{"formula": "Cu4PtCo (10-10)", "sg": "P-3m1, No. 164", "case": "6.7 Å film", "xc": "DFT-HSE06", "remark": "doubtful: it includes the strain energy of another functional's geometry", "surface energy [J/m²]": 1.56}
{"formula": "Mo5W4Zr (101)", "sg": "P4/mmm, No. 123", "case": "9.3 Å film", "xc": "DFT-r2SCAN", "mean density of states in a window of roughly ±0.2 eV centred on E_F [states/eV per atom]": 0.852}
{"formula": "BaBiO3 (barium bismuthate)", "sg": "P-1, No. 2", "case": "Pb_Bi (site 2 of 2), 1 in 6", "xc": "DFT-PBEsol", "lattice parameter along the a axis [Å]": 6.109, "length of lattice vector b [Å]": 6.112, "unit cell dimension c [Å]": 6.124, "average distance from the dopant site to its 6 nearest neighbors [Å]": 2.187, "volumetric strain based on volume per atom [%]": -0.741}
{"formula": "Yb2O2S (ytterbium oxysulfide)", "sg": "P-3m1, No. 164", "xc": "EV93", "median optical excitation energy [eV]": 7.983}
{"formula": "ordered Ba0.5Sr0.5RuO3 (100)", "sg": "I-42m, No. 121", "case": "11.1 Å film", "xc": "DFT-r2SCAN", "mean density of states in a window of roughly ±0.2 eV centred on E_F [states/eV per atom]": 0.347, "spin polarization near the Fermi level [%]": -63.53, "maximum local spin moment [μ_B]": 1.284}
{"formula": "Ga4Pd2RhBa", "sg": "R-3m, No. 166", "xc": "DFT-PBEsol", "lowest zone-center optical phonon frequency (negative if imaginary) [1/cm]": 70.01}
{"formula": "PbAgNa2Cl6", "sg": "R3, No. 146", "case": "F_Cl (site 2 of 2), 1 in 24", "xc": "DFT-r2SCAN", "lattice parameter along the a axis [Å]": 6.916, "unit cell dimension c [Å]": 18.77, "average distance from the dopant site to its 4 nearest neighbors [Å]": 2.485, "volumetric strain based on volume per atom [%]": -1.054}
{"formula": "Pt4CeB", "sg": "P6/mmm, No. 191", "xc": "DFT-PBEsol", "lattice parameter along the a axis [Å]": 5.395, "unit cell dimension c [Å]": 7.643}